First-principles data

| Compound | Space group | System | Theory | Remark | Result |
|---|---|---|---|---|---|
| beta-silicon nitride | P6₃/m | Ge incorporated on the N sublattice (Ge_N), on the N site with 3 Si neighbours at a mean 1.74 Å, net spin 0 μB at charge +3 and 1 μB at charge +2, in a metastable form at charge +2 | DD-r2SCAN + one-dimensional multiphonon theory with HSE06 coupling | it has rearranged away from the named sites; one charge is never the lowest (negative U); the repulsion is overstated; such values missed their lab check badly, and real capture can be far faster | direct multiphonon capture cross-section at 300 K (hole capture at charge +2) 2e-22 cm² |
| SiOCH, modeled as methylated amorphous SiO₂ with 2.8 Si-CH₃ and 1.4 OH per nm² | - | benzotriazole adsorbed, 1.45 nm² cell | rev-vdW-DF2//r2SCAN+rVV10 | not checked against measurements; one patch of a glass that a learned potential made; the slab may have a lower form | molecular adsorption energy (negative if bound) -0.90 eV |
| surface reaction MoF₆(a) → MoF₅(a) + F(a) on the Si termination of hexagonal MoSi₂(10-11) | - | - | harmonic transition-state theory on optB88-vdW//rev-vdW-DF2 | the same calculation in rev-vdW-DF2 missed its lab check on barriers; the surface itself rearranges | log10 of the forward rate constant in s⁻¹ (200 °C) 5.1; log10 of the forward rate constant in s⁻¹ (300 °C) 6.3; log10 of the forward rate constant in s⁻¹ (400 °C) 7.1; log10 of the backward rate constant in s⁻¹ (300 °C, per site at unit coverages) 0.8; log10 of the reaction probability per collision from the gas (300 °C) 0.0 |
| 4H-silicon carbide | - | Si vacancy defect complexed with As incorporated on the Si sublattice (v_Si–As_Si), 4H polytype, charge -2, spin 1/2, on the quasi-cubic site of Si and the quasi-cubic site of Si, about C1 symmetry, nucleus: C with 4 Si at 1.87 to 1.91 Å, 2.92 Å from the atom with the most spin | DD-PBE0 on HSE06 geometries | - | isotropic ¹³C hyperfine coupling a 16.0 MHz; axial ¹³C hyperfine coupling b (A∥ = a + 2b) 3.39 MHz; net spin on the atom (in its Voronoi cell) 0.032 electrons |
| oxygen vacancy near the a-Al₂O₃/a-SiO₂ interface | - | 5.2 Å into the amorphous Al2O3 from interface 1, total charge +1, reaction: H in the O vacancy → the vacancy + H on a nearby anion | HISS + transition-state theory with a kT/h prefactor | one path at one site in one model; not checked against measurements | log10 of the zero-point-corrected forward rate per second (at 125 °C) -31.6; log10 of the zero-point-corrected forward rate per second (at 400 °C) -13.2 |
| gas-phase dissociative ionization e⁻ + LaMeCl2 → LaCl2⁺ + CH3 + 2 e⁻ | - | - | CCSD(T)//ωB97X-D3(BJ) | not checked against measurements | thermochemical threshold energy at 0 K 8.70 eV |
| In-Ga-Zn oxide (amorphous, 3:1:1 metal atomic ratio) | - | In atom (bonded to 5 O at 2.06 to 2.20 Å), defect-free, quenched sample 3 | HSE06 on r2SCAN geometries | such values missed their lab check, which had only other elements; a learned potential made the glass | quadrupole coupling C_Q of ¹¹⁵In -209 MHz |
| elementary step HCOOH* → COOH* + H* on Cl-covered Rh(111) with 6.0 preadsorbed Cl atoms per nm² | - | 1.01 nm² cell | RPBE//rev-vdW-DF2 | - | reverse activation barrier from the separately adsorbed products 0.79 eV |
| HfZrO4 | Pc | vacancy of Hf, polar orthorhombic phase, Hf and Zr in alternate (001) planes, charge -2, atom: O with 1 O at 1.48 Å, 1 Hf at 2.13 Å and 2 Zr at 2.27 to 2.76 Å, 2.1 Å from the defect | r2SCAN ΔSCF | such values missed their lab check | core-level O 1s binding-energy shift (relative to the same site in the perfect crystal) 1.81 eV; core-level O 1s binding-energy shift (relative to the mean over O's sites in the perfect crystal) 1.59 eV; initial-state part of the O 1s shift (relative to the same site in the perfect crystal) 1.78 eV; final-state (screening) part of the O 1s shift (relative to the same site in the perfect crystal) 0.03 eV |
| Ru_3/ML-WSe₂ (ML = monolayer) | - | lowest form found, unreacted with the surface | r2SCAN+rVV10 | this method missed its lab check; rests on an intact structure that is metastable against reacting with the surface | energy to detach one atom as an isolated adatom 1.82 eV |
| non-crystalline InGaZnO₄ formed by cooling at 3 kelvin per picosecond | - | O atom (bonded to 1 In and 2 Ga; 3.07 Å from the defect) at an O vacancy holding one H (charge +1; as H on metal; the missing O was bonded to 1 Ga and 2 Zn; nearest metals Ga at 1.5 Å, Zn at 2.0 Å, Zn at 2.6 Å, Ga at 2.9 Å and Ga at 2.9 Å) | HSE06 on r2SCAN geometries | such values missed their lab check; a learned potential made the glass; includes a lasting rearrangement of the glass | quadrupole coupling C_Q of ¹⁷O 6.08 MHz |
| gas-phase dissociative ionization e⁻ + InMeCl → InCl + CH3⁺ + 2 e⁻ | - | - | B2GP-PLYP-D3(BJ)//ωB97X-D3(BJ) | not checked against measurements | thermochemical threshold energy at 0 K 10.26 eV |